{"formula": "free-standing (100) slab of antipolar orthorhombic (Pbca) HfO2 with 6 cation layers", "case": "clean surfaces, biaxial strain ε = +3%, indices of the 10.0 × 5.2 × 5.0 Å bulk cell", "xc": "PBEsol on r²SCAN+rVV10 geometries", "remark": "not checked against measurements; it may have no barrier to the lower form; only metastable", "surface energy γ (mean of both faces, relative to the equally strained crystal) [J/m²]": 1.75, "energy with respect to strain-free monoclinic bulk (P21/c) [meV per cation]": 625.6, "absolute electrostatic potential energy difference between the vacuum regions on either side of the slab [eV]": 0.00}
{"formula": "isolated slab with 8 metal-atom layers built from bulk P21/c Hf0.5Zr0.5O2 in the (110) orientation", "case": "Hf and Zr ordered in alternating planes, 1 × (O → NH) per face per 38 Å² surface cell", "xc": "PBEsol on r²SCAN+rVV10 geometries", "remark": "not checked against measurements", "surface energy γ (mean of both faces, relative to the crystal and free NH3 and H2O at 0 K) [J/m²]": 1.91, "ΔE vs. bulk m-phase (P21/c) and free NH3 and H2O at 0 K [meV per cation]": 567.9, "energy of the parent bulk crystal relative to the bulk monoclinic (P21/c) phase [meV per cation]": 0.1, "energy of reaction of the bare film with NH3 to release H2O, per O replaced by NH (exothermic if negative) [eV]": 1.084}
{"formula": "(001)-cut slab of θ-Al2O3 (C2/m) with 6 cationic layers and vacuum on both sides", "case": "indexed on a 11.8 × 2.9 × 5.6 Å cell, 2×1 cell, with 2 × (O replaced by 2 F) on each face per 34 Å² cell", "xc": "LDA on r²SCAN+rVV10 geometries", "remark": "not checked against measurements", "surface energy γ (mean of both faces, relative to the crystal and free HF and H2O at 0 K) [J/m²]": -0.69, "energy relative to the bulk α (corundum, R-3c) phase and free HF and H2O at 0 K [meV per cation]": 4.2, "energy of the crystal that it was cut from relative to the bulk α (corundum, R-3c) phase [meV per cation]": 127.8, "ΔE per O → 2 F exchange vs. the bare slab (HF in, H2O out, negative if favorable) [eV]": -3.558, "absolute electrostatic potential energy difference between the vacuum regions on either side of the slab [eV]": 0.00}
{"formula": "free-standing ZrO2 slab (parent phase: polar orthorhombic Pca21, orientation: (111), cation layers: 2)", "case": "polar axis ∥ c, H2O adsorbed on both sides (4 per side per 46 Å² cell), the positive side losing 1 H⁺ per cell to the negative side", "xc": "PBEsol on r²SCAN+rVV10 geometries", "remark": "not checked against measurements", "surface energy γ (mean of both faces, relative to the crystal and free H2O at 0 K) [J/m²]": -0.40, "excess energy over the bulk monoclinic (P21/c) polymorph and free H2O molecules at 0 K [meV per cation]": -232.4, "energy of the parent bulk crystal relative to the bulk monoclinic (P21/c) phase [meV per cation]": 52.3, "H2O adsorption energy per cell relative to the bare film (negative = favorable) [eV]": -8.964}
{"formula": "anatase TiO2 (001) (bulk I41/amd, free-standing slab, 5 cation layers)", "case": "adsorbate-free", "xc": "LDA on r²SCAN+rVV10 geometries", "remark": "not checked against measurements", "surface energy γ (mean of both faces) [J/m²]": 1.33, "absolute electrostatic potential energy difference between the vacuum regions on either side of the slab [eV]": 0.00}
{"formula": "(103) ZrAl3 surface", "sg": "I4/mmm, No. 139", "case": "outer planes as cut: Al/Al/Al/Zr at depths of 0.0/0.4/0.8/1.2 Å, axes: 4.0 × 4.0 × 17.3 Å", "xc": "optB88-vdW//rev-vdW-DF2", "remark": "not checked against measurements", "surface energy γ (at mid-range chemical potentials) [J/m²]": 1.66}
{"formula": "(331) TiN surface", "sg": "Fm-3m, No. 225", "case": "unreconstructed vicinal with (111) terraces ending in N, minimum-energy edge termination in PBEsol with chemical potentials halfway between their limits, least coordinated site 3-coordinate N, 0.67 N missing per repeat compared with bulk and terraces", "xc": "LDA on rescaled PBEsol geometries", "remark": "not checked against measurements", "surface energy γ (chemical potentials midway between the pure elements' limits) [J/m²]": 3.50}
{"formula": "Al3Sc", "case": "(332) surface, L12 structure, unreconstructed, vicinal to (111), second lowest-energy edge termination in PBEsol at midway chemical potentials, whose least coordinated atom is Sc with 7 neighbours, with 0.33 more Sc atoms per period than the crystal and its terraces would have", "xc": "RPBE on rescaled PBEsol geometries", "remark": "not checked against measurements", "surface energy γ (chemical potentials midway between the pure elements' limits) [J/m²]": 1.22}
{"formula": "(111) TiSi2 surface", "sg": "Fddd, No. 70", "case": "outer planes as cut: Si/Ti/Ti/Si at depths of 0.0/0.3/1.3/1.6 Å, axes: 4.8 × 8.3 × 8.5 Å", "xc": "optB88-vdW//rev-vdW-DF2", "remark": "not checked against measurements; in this method the crystal is unstable against its neighbouring phases", "surface energy γ (at mid-range chemical potentials) [J/m²]": 2.07}
{"formula": "freestanding (110)-oriented film of rocksalt AlN (Fm-3m, 16 cation layers thick)", "case": "adsorbate-free", "xc": "LDA on r²SCAN+rVV10 geometries", "remark": "not checked against measurements", "surface energy γ (mean of both faces) [J/m²]": 3.59, "ΔE vs. bulk WZ (P63mc) [meV per cation]": 509.8, "energy of the crystal that it was cut from relative to the bulk wurtzite (P63mc) phase [meV per cation]": 188.1, "absolute electrostatic potential energy difference between the vacuum regions on either side of the slab [eV]": 0.00}
{"formula": "wurtzite GaN (11-20) slab model (space group P63mc, 7 cation layers, no substrate)", "case": "adsorbate-free", "xc": "LDA on r²SCAN+rVV10 geometries", "remark": "not checked against measurements", "surface energy γ (mean of both faces) [J/m²]": 2.04, "ΔE vs. bulk WZ (P63mc) [meV per cation]": 521.1, "absolute electrostatic potential energy difference between the vacuum regions on either side of the slab [eV]": 0.00}
{"formula": "(11-21) Ni2Al3 surface", "sg": "P-3m1, No. 164", "case": "outer planes as cut: Al/Al/Ni/Al at depths of 0.0/0.6/0.9/1.2 Å, axes: 4.0 × 4.0 × 4.9 Å", "xc": "RPBE//rev-vdW-DF2", "remark": "not checked against measurements", "surface energy γ (at mid-range chemical potentials) [J/m²]": 1.59}
{"formula": "(401) RuAl surface", "sg": "Pm-3m, No. 221", "case": "unreconstructed, vicinal to Al-ended (100), second lowest-energy edge termination in PBEsol at midway chemical potentials, whose least coordinated atom is Al with 8 neighbours, with 0.5 fewer Al atoms per period than the crystal and its terraces would have", "xc": "PBEsol", "remark": "not checked against measurements", "surface energy γ (chemical potentials midway between the pure elements' limits) [J/m²]": 1.84}